Computed values

Calculations on Si-site-doped SiGe (F-43m) with 2.2×10²⁰ Al atoms per cm³ (0.926% of that sublattice) (ordered alloy, periodic array of neutral dopants, at the undoped r2SCAN lattice, no spin-orbit coupling) with TASK on r2SCAN geometries (remark: not checked against measurements) yield a Fermi velocity relative to that of the undoped band, corrected for supercell zone folding of 0.99, a Fermi-surface spectral weight of the unfolded band of 95 %, an Al character of the band at the Fermi surface of 0.9 % and a projection of the pristine host band onto the atom the dopant replaces, at the Fermi surface of 0.4 %.
With RPBE, we obtain for cubic InP (indium phosphide) (F-43m, #216) (under a constant hydrostatic pressure of 4 GPa, in tension along [111], other stresses relaxed, stress and strain counted from the hydrostatic state) (remark: past the first instability in r2SCAN) a true stress σ at a tensile strain of 17.5% of 14.0 GPa, a true stress σ at a tensile strain of 18.8% of 14.1 GPa, a true stress σ at a tensile strain of 20% of 14.1 GPa, a true stress σ at a tensile strain of 21.2% of 13.7 GPa and a true stress σ at a tensile strain of 22.5% of 13.2 GPa.